Calculated properties

Na4Ni2AlGaF14 in C2/m | GGA-PBEsol (remark: not the ground state) | ΔEf -2.61 eV atom⁻¹
ZrSiN2O in Cm | GGA-PBEsol | ΔEf -1.83 eV atom⁻¹
ZrTiAs2Br2 in P2/m | PBE+D3(BJ) | ΔEf -0.85 eV atom⁻¹
CsKGe2I6 in R3m | PET-MAD-S 1.6 (machine-learned potential) | ΔEf -1.03 eV atom⁻¹
CaPbHf2O6 in Pmm2 | GGA-PBEsol (remark: doubtful) | ΔEf -2.92 eV atom⁻¹
zinc telluride in F-43m | PBE+D3(BJ) | ΔEf -0.38 eV atom⁻¹; vs measured: formation enthalpy -120 kJ/mol (cubic)
palladium monoselenide in P63/mmc | AM05 (remark: doubtful: it includes the strain energy of another functional's geometry) | ΔEf -0.28 eV atom⁻¹
gallium(III) chloride in C2/m | PET-OMat-S+D3(BJ) (machine-learned potential) | ΔEf -1.37 eV atom⁻¹; vs measured: GaCl3 (phase not stated): formation enthalpy -524.7 kJ/mol (298 K)
SnGeSi14 in Cm | GGA-PBEsol | ΔEf 0.05 eV atom⁻¹
Rh3Te4 in C2/m | MACE-MPA-0 (machine-learned potential) | ΔEf -0.42 eV atom⁻¹
1T-SnSe2 in P-3m1, sheet, 1 layer | PBE+D3(BJ) | ΔEf -0.28 eV atom⁻¹
Sc2MnS3 in Immm | LDA (remark: not the ground state; doubtful: it includes the strain energy of another functional's geometry) | ΔEf -1.72 eV atom⁻¹
GeTiO3 in R-3 | MS2 (remark: doubtful: it includes the strain energy of another functional's geometry) | ΔEf -2.41 eV atom⁻¹
Cs2PbSnCl6 in Fm-3m | r²SCAN | ΔEf -1.69 eV atom⁻¹
1T'-tantalum(IV) telluride in C2/m | GGA-PBEsol | ΔEf -0.39 eV atom⁻¹
NaAu2 in P63/mmc | PBE+D3 (remark: doubtful: it includes the strain energy of another functional's geometry) | ΔEf -0.21 eV atom⁻¹
Sc3In2GaN6 in P2/m | GGA-PBEsol | ΔEf -0.97 eV atom⁻¹
TiZrSnS6, 2D form | WC | ΔEf -1.15 eV atom⁻¹
Ga6Al5InAs3Sb9 in Cm | PET-OMat-S (machine-learned potential) | ΔEf -0.19 eV atom⁻¹
L10 PdZn in P4/mmm | PET-MAD-S 1.6 (machine-learned potential) | ΔEf -0.60 eV atom⁻¹
RbO in Immm | MACE-MPA-0 (machine-learned potential) | ΔEf -1.13 eV atom⁻¹; vs measured: formation enthalpy -472 kJ/mol for Rb2O2, or -1.223 eV/atom (298 K)
HfWO4 in Pc | AM05 (remark: doubtful: it includes the strain energy of another functional's geometry) | ΔEf -2.55 eV atom⁻¹
Co2SbAsS2 in P21 | PW91 (remark: doubtful: it includes the strain energy of another functional's geometry) | ΔEf -0.40 eV atom⁻¹
In4AsSb3 in P-43m | GGA-PBEsol | ΔEf -0.09 eV atom⁻¹
TiWN in Cm | PET-MAD-S 1.6 (machine-learned potential) | ΔEf -0.93 eV atom⁻¹
PdIr3Si8 in Cmmm | LDA | ΔEf -0.52 eV atom⁻¹
arsenic(III) selenide in C2/m, 2D form, 1L | PBE+D3(BJ) | ΔEf -0.02 eV atom⁻¹
MgCdAl3InS8 in R3m | r²SCAN | ΔEf -1.17 eV atom⁻¹
Ga3Se2S in Cm | LDA (remark: doubtful: it includes the strain energy of another functional's geometry) | ΔEf -0.63 eV atom⁻¹
Zr3CP in R3c | GGA-PBEsol (remark: doubtful: it includes the strain energy of another functional's geometry) | ΔEf -0.86 eV atom⁻¹
Y2Lu2O3S3 in Pm | GGA-PBEsol | ΔEf -2.82 eV atom⁻¹
W4SSe7 in Cm, 2D form, 1L | rev-vdW-DF2 | ΔEf -0.53 eV atom⁻¹